amorphous multicomponent oxide with In, Ga and Zn cations in a mole ratio of 5:1:3, O atom (bonded to 3 In and 1 Zn; 3.61 Å from the defect) at an O vacancy (charge +2; the missing O was bonded to 2 In and 2 Zn; nearest metals In at 2.3 Å, In at 2.5 Å, Zn at 2.5 Å, Zn at 2.7 Å and Zn at 2.8 Å); HSE06 on r2SCAN geometries (remark: such values missed their lab check; a learned potential made the glass; includes a lasting rearrangement of the glass); ¹⁷O C_Q: 2.95 MHz
amorphous GaZnO_x (Ga/Zn = 1/1), O atom (bonded to 2 Ga and 1 Zn; 3.24 Å from the defect) at interstitial H (charge +1; as a hydroxyl; nearest metals Ga at 2.4 Å, Zn at 2.6 Å, Zn at 2.6 Å, Ga at 2.6 Å and Zn at 2.7 Å); LAK on r2SCAN geometries (remark: such values missed their lab check; a learned potential made the glass); ¹⁷O C_Q: 4.98 MHz
amorphous In-Ga-Zn oxide (In:Ga:Zn = 1:3:6), O atom (bonded to 1 In, 1 Ga and 2 Zn; 2.97 Å from the defect) at an O vacancy with one H 2.3 Å away (charge -1; as H on metal; the missing O was bonded to 1 Ga and 3 Zn; the metals nearest to the vacant site are Ga at 1.5 Å, Zn at 1.7 Å, Zn at 1.7 Å, Zn at 2.6 Å and In at 3.4 Å); r2SCAN meta-GGA (remark: such values missed their lab check; a learned potential made the glass; metals trap two of the electrons, and in HSE06 such forms are almost never as stable as charge +1); ¹⁷O C_Q: -3.22 MHz; asymmetry parameter η of the electric field gradient tensor: 0.84
amorphous Ga-Zn oxide (Ga:Zn = 1:2), O atom (bonded to 2 Ga and 2 Zn at 1.90 to 2.09 Å), defect-free, quenched sample 4; LAK on r2SCAN geometries (remark: such values missed their lab check; a learned potential made the glass); ¹⁷O C_Q: 2.32 MHz
amorphous InZnO_x (In/Zn = 5/1), O atom (bonded to 3 In and 1 Zn; 2.64 Å from the defect) at interstitial H (charge -1; as H on metal; nearest metals Zn at 1.7 Å, In at 2.0 Å, Zn at 2.5 Å, Zn at 3.2 Å and In at 3.3 Å); HSE06 on r2SCAN geometries (remark: such values missed their lab check; a learned potential made the glass; usually not the lowest form at this charge); ¹⁷O C_Q: -1.56 MHz
amorphous multicomponent oxide with In, Ga and Zn cations in a mole ratio of 1:1:4, O atom (bonded to 1 Ga and 3 Zn; 3.04 Å from the defect) at interstitial H (charge +1; as a hydroxyl; nearest metals Zn at 2.3 Å, Ga at 2.6 Å, Ga at 2.7 Å, In at 2.9 Å and Zn at 2.9 Å); LAK on r2SCAN geometries (remark: such values missed their lab check; a learned potential made the glass); ¹⁷O C_Q: 3.83 MHz
InGaZnO4 (amorphous), O atom (bonded to 3 In; 2.95 Å from the defect) at interstitial H (charge -1; as H on metal; nearest metals Zn at 1.6 Å, In at 1.9 Å, Zn at 2.5 Å, Ga at 3.5 Å and Ga at 3.5 Å); LAK on r2SCAN geometries (remark: such values missed their lab check; a learned potential made the glass; usually not the lowest form at this charge); ¹⁷O C_Q: 5.06 MHz
amorphous Ga-Zn oxide (Ga:Zn = 2:1), O atom (bonded to 3 Ga at 1.84 to 1.95 Å), defect-free, quenched sample 5; LAK on r2SCAN geometries (remark: such values missed their lab check; a learned potential made the glass); ¹⁷O C_Q: 5.56 MHz
amorphous InGaO_x (In/Ga = 2/1), O atom (bonded to 2 In and 1 Ga; to 3 In and 1 Ga without the defect; 1.78 Å from the defect) at an O vacancy (charge +2; the missing O was bonded to 2 In and 1 Ga; nearest metals Ga at 2.0 Å, In at 2.3 Å, In at 2.5 Å, Ga at 2.7 Å and In at 3.0 Å); r2SCAN meta-GGA (remark: such values missed their lab check; a learned potential made the glass); ¹⁷O C_Q: 4.83 MHz; asymmetry parameter η of the electric field gradient tensor: 0.32
amorphous In-Zn oxide (In:Zn = 1:1), O atom (bonded to 1 In and 3 Zn at 1.93 to 2.11 Å) (the higher in coupling of 2 such), defect-free, quenched sample 5; LAK on r2SCAN geometries (remark: such values missed their lab check; a learned potential made the glass); ¹⁷O C_Q: -1.40 MHz
amorphous multicomponent oxide with In, Ga and Zn cations in a mole ratio of 1:4:1, O atom (bonded to 2 Ga and 1 Zn; 2.53 Å from the defect) at an O vacancy holding two H (charge +2; as one H on metal and a hydroxyl; the missing O was bonded to 2 Ga and 1 Zn; nearest metals Ga at 1.8 Å, Ga at 1.9 Å, Zn at 2.6 Å, Ga at 2.9 Å and Ga at 3.7 Å); LAK on r2SCAN geometries (remark: such values missed their lab check; a learned potential made the glass); ¹⁷O C_Q: 4.98 MHz
amorphous In-Ga oxide (In:Ga = 1:5), O atom (bonded to 1 In and 2 Ga; 3.77 Å from the defect) at interstitial H (charge -1; as a hydroxyl; nearest metals Ga at 2.2 Å, Ga at 2.4 Å, In at 2.7 Å, In at 3.0 Å and Ga at 3.2 Å); r2SCAN meta-GGA (remark: such values missed their lab check; a learned potential made the glass; metals trap two of the electrons, and in HSE06 such forms are almost never as stable as charge +1; includes a lasting rearrangement of the glass; the sign means little, as η is near 1); ¹⁷O C_Q: 4.41 MHz; asymmetry parameter η of the electric field gradient tensor: 0.91
amorphous GaZnO_x (Ga/Zn = 5/1), O atom (bonded to 3 Ga; 1.63 Å from the defect) at an O vacancy holding two H (charge +2; as one H on metal and a hydroxyl; the missing O was bonded to 3 Ga; nearest metals Ga at 1.6 Å, Ga at 2.6 Å, Ga at 3.0 Å, Ga at 3.3 Å and Ga at 3.3 Å); r2SCAN meta-GGA (remark: such values missed their lab check; a learned potential made the glass); ¹⁷O C_Q: 3.20 MHz; asymmetry parameter η of the electric field gradient tensor: 0.78
amorphous In-Ga-Zn oxide (In:Ga:Zn = 2:1:3), O atom (bonded to 1 In and 3 Zn; 2.63 Å from the defect) at an O vacancy holding one H (charge +1; as H on metal; the missing O was bonded to 3 In and 1 Zn; nearest metals In at 2.0 Å, In at 2.1 Å, Zn at 2.5 Å, In at 2.6 Å and Zn at 3.2 Å); HSE06 on r2SCAN geometries (remark: such values missed their lab check; a learned potential made the glass); ¹⁷O C_Q: 2.96 MHz
amorphous InZnO_x (In/Zn = 1/5), O atom (bonded to 4 Zn at 1.88 to 2.02 Å) (the lower in coupling of 2 such), pristine, quenched model 6; LAK on r2SCAN geometries (remark: such values missed their lab check; a learned potential made the glass; the sign means little, as η is near 1); ¹⁷O C_Q: -2.08 MHz
amorphous multicomponent oxide with In, Ga and Zn cations in a mole ratio of 1:1:2, O atom (bonded to 1 In and 3 Zn; 3.02 Å from the defect) at an O vacancy holding one H (charge -1; as H on metal; the missing O was bonded to 1 In, 1 Ga and 2 Zn; nearest metals In at 2.0 Å, Zn at 2.0 Å, Zn at 2.1 Å, Ga at 2.2 Å and Zn at 3.4 Å); HSE06 on r2SCAN geometries (remark: such values missed their lab check; a learned potential made the glass; metals trap two of the electrons, and in HSE06 such forms are almost never as stable as charge +1); ¹⁷O C_Q: 4.25 MHz
amorphous In-Zn oxide (In:Zn = 1:2), O atom (bonded to 2 In and 2 Zn at 1.96 to 2.25 Å), defect-free, quenched sample 5; r2SCAN with semicore states (remark: such values missed their lab check; a learned potential made the glass); ¹⁷O C_Q: -3.57 MHz
amorphous multicomponent oxide with In, Ga and Zn cations in a mole ratio of 1:3:2, O atom (bonded to 2 In and 2 Zn; 2.95 Å from the defect) at interstitial H (charge -1; as a hydroxyl; nearest metals Ga at 2.3 Å, Zn at 2.5 Å, Zn at 3.0 Å, In at 3.2 Å and Zn at 3.4 Å); LAK on r2SCAN geometries (remark: such values missed their lab check; a learned potential made the glass; metals trap two of the electrons, and in HSE06 such forms are almost never as stable as charge +1); ¹⁷O C_Q: -1.47 MHz
In2O3 (amorphous), O atom (bonded to 4 In; 3.88 Å from the defect) at an O vacancy with one H 2.1 Å away (charge -1; as H on metal; the missing O was bonded to 3 In; the metals nearest to the vacant site are In at 1.6 Å, In at 1.8 Å, In at 2.1 Å, In at 3.6 Å and In at 3.8 Å); LAK on r2SCAN geometries (remark: such values missed their lab check; a learned potential made the glass; it may ionize in a larger cell; metals trap two of the electrons, and in HSE06 such forms are almost never as stable as charge +1); ¹⁷O C_Q: -2.27 MHz
amorphous In-Ga oxide (In:Ga = 1:1), O atom (bonded to 2 In and 1 Ga; 3.79 Å from the defect) at interstitial H (charge +1; as a hydroxyl; nearest metals In at 2.5 Å, Ga at 2.5 Å, Ga at 2.7 Å, Ga at 3.1 Å and Ga at 3.1 Å); HSE06 on r2SCAN geometries (remark: such values missed their lab check; a learned potential made the glass; includes a lasting rearrangement of the glass); ¹⁷O C_Q: 5.03 MHz
amorphous In-Ga-Zn oxide (In:Ga:Zn = 1:2:1), O atom (bonded to 1 In, 1 Ga and 1 Zn at 1.85 to 2.27 Å), defect-free, quenched sample 6; LAK on r2SCAN geometries (remark: such values missed their lab check; a learned potential made the glass); ¹⁷O C_Q: 4.93 MHz
amorphous multicomponent oxide with In, Ga and Zn cations in a mole ratio of 2:1:2, O atom (bonded to 2 In and 1 Ga; 3.32 Å from the defect) at an O vacancy holding one H (charge +1; as H on metal; the missing O was bonded to 2 Ga and 1 Zn; nearest metals Ga at 1.7 Å, Zn at 2.1 Å, Ga at 2.8 Å, Zn at 2.9 Å and In at 3.4 Å); HSE06 on r2SCAN geometries (remark: such values missed their lab check; a learned potential made the glass; includes a lasting rearrangement of the glass); ¹⁷O C_Q: 6.87 MHz
amorphous GaZnO_x (Ga/Zn = 1/5), O atom (bonded to 1 Ga and 3 Zn; to 1 Ga and 2 Zn without the defect; 3.10 Å from the defect) at an O vacancy (charge 0; the missing O was bonded to 4 Zn; nearest metals Zn at 1.3 Å, Zn at 1.7 Å, Zn at 1.8 Å, Zn at 2.9 Å and Zn at 3.5 Å); HSE06 on r2SCAN geometries (remark: such values missed their lab check; a learned potential made the glass; the sign means little, as η is near 1); ¹⁷O C_Q: -3.07 MHz
amorphous InGaO_x (In/Ga = 3/1), O atom (bonded to 4 In at 2.10 to 2.33 Å), pristine, quenched model 7; r2SCAN with semicore states (remark: such values missed their lab check; a learned potential made the glass); ¹⁷O C_Q: -2.68 MHz